First-principles data

BiInO4 (P2/c), electrons | HSE06 with spin–orbit coupling | thermopower S with 1e+18 carriers/cm³ at 600 K -357 μV K⁻¹ | thermopower S with 1e+19 carriers/cm³ at 600 K -172 μV K⁻¹ | thermopower S with 1e+20 carriers/cm³ at 600 K -52 μV K⁻¹
Sn2S3 (P21/m), positive charge carriers (holes) | r²SCAN with spin–orbit coupling (remark: The undoped crystal's own electrons and holes change the coefficient by 10 μV/K or more up to 10¹⁸ per cm³ at 600 K and up to 10¹⁹ at 900 K, and the second set's often at heavier doping and lower temperature too. Those values, of which some even have their sign reversed, hang on the gap, and on giving electrons and holes the same relaxation time. r2SCAN usually makes a gap too narrow. HSE06 gives these bands a gap of 0.95 eV) | thermopower S with 1e+18 carriers/cm³ at 600 K 452 μV K⁻¹ | thermopower S with 1e+19 carriers/cm³ at 600 K 358 μV K⁻¹ | thermopower S with 1e+20 carriers/cm³ at 600 K 181 μV K⁻¹ | thermopower S with 1e+21 carriers/cm³ at 600 K 69 μV K⁻¹
Sr2MgSb2 (Cmc21), electron transport | HSE06 with spin–orbit coupling | thermopower S with 1e+18 carriers/cm³ at 600 K -466 μV K⁻¹ | thermopower S with 1e+19 carriers/cm³ at 600 K -272 μV K⁻¹ | thermopower S with 1e+20 carriers/cm³ at 600 K -107 μV K⁻¹
Ca4TiN4 (P-1), electron transport | HSE06 with spin–orbit coupling | thermopower S with 1e+18 carriers/cm³ at 600 K -504 μV K⁻¹ | thermopower S with 1e+19 carriers/cm³ at 600 K -308 μV K⁻¹ | thermopower S with 1e+20 carriers/cm³ at 600 K -134 μV K⁻¹ | thermopower S with 1e+21 carriers/cm³ at 600 K -44 μV K⁻¹
defect chalcopyrite CdGa2S4, positive charge carriers (holes) | r²SCAN with spin–orbit coupling | thermopower S with 1e+18 carriers/cm³ at 600 K 770 μV K⁻¹ | thermopower S with 1e+19 carriers/cm³ at 600 K 572 μV K⁻¹ | thermopower S with 1e+20 carriers/cm³ at 600 K 375 μV K⁻¹ | thermopower S with 1e+21 carriers/cm³ at 600 K 186 μV K⁻¹
beta-BaZrF6, positive charge carriers (holes) | HSE06 with spin–orbit coupling | thermopower S with 1e+18 carriers/cm³ at 600 K 792 μV K⁻¹ | thermopower S with 1e+19 carriers/cm³ at 600 K 593 μV K⁻¹ | thermopower S with 1e+20 carriers/cm³ at 600 K 396 μV K⁻¹ | thermopower S with 1e+21 carriers/cm³ at 600 K 207 μV K⁻¹
SrTa2O6 (C2/m), electron transport | r²SCAN with spin–orbit coupling | thermopower S with 1e+18 carriers/cm³ at 600 K -694 μV K⁻¹ | thermopower S with 1e+19 carriers/cm³ at 600 K -497 μV K⁻¹ | thermopower S with 1e+20 carriers/cm³ at 600 K -305 μV K⁻¹ | thermopower S with 1e+21 carriers/cm³ at 600 K -149 μV K⁻¹
Y4Hf3O12 (P-1), electron transport | HSE06 with spin–orbit coupling | thermopower S with 1e+18 carriers/cm³ at 600 K -656 μV K⁻¹ | thermopower S with 1e+19 carriers/cm³ at 600 K -458 μV K⁻¹ | thermopower S with 1e+20 carriers/cm³ at 600 K -268 μV K⁻¹ | thermopower S with 1e+21 carriers/cm³ at 600 K -104 μV K⁻¹